{"formula": "Pt₂GaSb", "sg": "Pmn2₁", "case": "(001) biaxial strain, ε = -1.2%", "xc": "DFT (PBEsol)", "lattice constant a [angstrom]": 3.778, "cell parameter along the b axis [angstrom]": 5.934, "unit cell dimension c [angstrom]": 6.255, "density [g cm⁻³]": 13.77, "nearest-neighbor distance averaged over all atoms [angstrom]": 2.572, "shortest Sb nearest-neighbour distance [angstrom]": 2.646}
{"formula": "HfZrO₄", "sg": "P4̄m2", "xc": "HSEsol", "computed band gap [eV]": 5.84}
{"formula": "Pb2ZrTiO6", "sg": "Amm2", "xc": "MACE-MPA-0 (machine-learned potential)", "remark": "doubtful: it relaxed to a cell whose proportions differ from the given one's by over 8%", "K0 [GPa]": 65, "measured": "PbZr0.5Ti0.5O3 (alloy): bulk modulus = 76 GPa (ceramic, sample possibly porous)"}
{"formula": "Sr₂IrPdO₆", "sg": "I4/m", "case": "same cell size and shape as Sr₂IrNiO₆", "xc": "DFT (PBE)", "nearest-neighbor distance averaged over all atoms [angstrom]": 2.077, "average nearest-neighbor distance at the 6-coordinate Pd site [angstrom]": 2.075}